When a surface Ru atom (bonded to 9 Ru, and to F of the adsorbate; 1.2 Å below the adsorbate-free surface's top heavy atom) beside intact adsorbed HF on Ru(0001), with a quarter layer of O in hcp hollows (2×2) (coverage 0.99 per nm²) is calculated with r2SCAN+rVV10, the shortest Ru–Ru bond length is 2.57 Å, the length of the longest ruthenium–ruthenium bond is 2.72 Å and the r(Ru_surf–F_ads) is 2.40 Å.